DFT results

Crystal & Space group & Theory & Result \\
\hline
Tl₂SnCl₆ & Fm3̄m, No. 225 & r2SCAN+rVV10 & hole mass in the heaviest direction 1.53 mₑ; holes' distance to the next band at their edge 0.02 eV; electrons' least distance to the next band, among the states near their edge 4.01 eV; holes' least distance to the next band, among the states near their edge 0.00 eV; mean mass of the heavier carrier 1.53 mₑ; ratio of the heavier carrier's mean mass to the lighter one's 3.39 \\
MgHgIn & Pnma, No. 62 & r2SCAN meta-GGA & share of sunlight that a flat surface absorbs 16 %; plasmonic quality −ε1/ε2 at 250 nm 3.06; reflectance at 250 nm 79 %; transmittance of daylight through a film 10 nm thick 17 %; contrast of the reflectance between polarisations at 250 nm 3 points \\
Ba₅Sb₂Te₄F₈ & Fmm2, No. 42 & rev-vdW-DF2 & magnetic moment 0.00 μB/atom \\
SrCdSbH & P3m1 & r2SCAN meta-GGA & volume 24.1 Å³/atom \\